Simulation summary

Compound	Space group	System	Theory	Result
ThCr2Si2-type SrPd2Sb2	-	(001)-plane biaxial strain: +1.5%	rev-vdW-DF2	density of states within about 0.2 eV of the Fermi level 0.372 states/eV per atom
HfZrCN	R3m, No. 160	-	revPBE	density of states within about 0.2 eV of the Fermi level 0.246 states/eV per atom
MnFePtNi	P4mm, No. 99	-	revTPSS	density of states within about 0.2 eV of the Fermi level 0.637 states/eV per atom; mean Fermi velocity 4.123 10⁵ m/s; spin polarisation near the Fermi level -43.95 %; largest spin moment on one atom 3.541 μB
ReSSe	-	2D sheet	DFT (r2SCAN)	density of states within about 0.2 eV of the Fermi level 0.673 states/eV per atom